HSE06 run on Ga2AlN2P (Imm2) finished: computed widest gap near the Fermi level = 1.030 eV, computed gap between filled and empty levels = 1.030 eV
LDA (VWN) run on LaSnSe (P4/nmm) finished: density of states within about 0.2 eV of the Fermi level = 0.505 states/eV per atom
LDA run on Rb2FeH4 (I4/mmm) finished: net moment = 0.3 μB/atom
HSE06 run on SrPtAuAl5 (Imm2) finished: computed band gap = 0.0 eV
PBEsol run on SrCaSb (I4/mmm) finished: volume = 33 Å³/atom
HSE06 run on Ti2VMo2, (0001)-cut slab, approximately 14 Å thick, indexed in the ordered unit cell, with Nb on the outermost Ti sites finished: computed band gap = 0.0 eV
evGW0@PBEsol run on SrLiAgO2 (P-4m2) finished: computed band gap = 3.1 eV
HSE06 run on Rh3IrGe4 (Pm), V_Ge^{0} center (site 4 of 4), 32 atoms/cell finished: density of states within about 0.4 eV of the Fermi level = 0.365 states/eV per atom
MGGAC run on BaMg6Ag4 (P-6m2), In_Mg center (11-fold site), 1/18 substitution finished: density of states within about 0.4 eV of the Fermi level = 0.508 states/eV per atom
PET-OMat-S (machine-learned potential) run on YPt4Ga2Al (R-3m), In_Al center, 1/4 substitution finished: substitution energy = 1.9 eV
PBEsol run on Sr3AlO (Pm-3m) finished: volume = 27 Å³/atom
r2SCAN run on (110)-oriented V4Ru3Co surface (P4/mmm), 4.2 Å slab (remark: doubtful) finished: work function = 4.5 eV
HSE06 run on (11-20)-oriented TlCrVI6 surface (P312), 3.5 Å slab (remark: doubtful: a label or description may not fit the structure that was computed) finished: electron affinity = 3.9 eV
PBEsol run on Pt6NiZn2 (Fmmm) finished: bulk modulus = 243 GPa
PBEsol run on (110)-oriented Ca5RhPd4 surface (P4/mmm), 9.9 Å slab finished: surface energy = 0.9 J/m2
HSE06 run on Zn6S3Se2Te (C222), neutral Se vacancy, 24-atom cell, from the pure elements finished: defect formation energy = 3.8 eV